{"formula": "Mo2C", "sg": "Pbcn", "case": "Mg migration by the interstitial mechanism, axes a < c < b", "xc": "r²SCAN", "Bader charge on Mg at the saddle point [e]": 1.54, "transition-state magnesium magnetic moment [μ_B]": 0, "transition-state relaxation volume [Å³]": 15.7, "closest Mg-C contact in the saddle-point configuration [angstrom]": 2.21, "closest Mg-Mo contact in the saddle-point configuration [angstrom]": 2.34}